| Formula | Case | Theory | Remark | Result |
|---|---|---|---|---|
| interstitial H near the interface of SiO2 on 4H-SiC(1-100) | 5.6 Å into the amorphous SiO2 from interface 2, bonded to 1 O at charge +1, bonded to 1 Si at charge -1 | r2SCAN meta-GGA | one site in one model; the H stays a proton, with its electrons on the stack's own atoms; the same calculation in HSE06 missed its lab check | effective correlation energy U (charge 0) -1.08 eV |
| amorphous indium gallium zinc oxide (In:Ga:Zn = 2:3:1 in atomic ratio) with interstitial oxygen | site where the 0 charge state forms a peroxide anion, each O coordinated to two In, at 2.11 and 2.17 Å for one O and 2.12 and 2.12 Å for the other | r2SCAN meta-GGA | a learned potential made the glass; not checked against measurements, and a related check on crystals missed; a single hole may be bound too weakly; one site in one model; a lower form of another sort isn't counted | effective correlation energy U -0.38 eV |
| N on O's site in amorphous InGaZnO4 | at an O site originally bonded to Ga at 1.92 Å, Zn at 2.00 Å, Ga at 2.11 Å, In at 2.25 Å | HSE06 (relaxed in HSE06) | a learned potential made the glass; not checked against measurements, and a related check on crystals missed; one site in one model | effective correlation energy U -0.31 eV |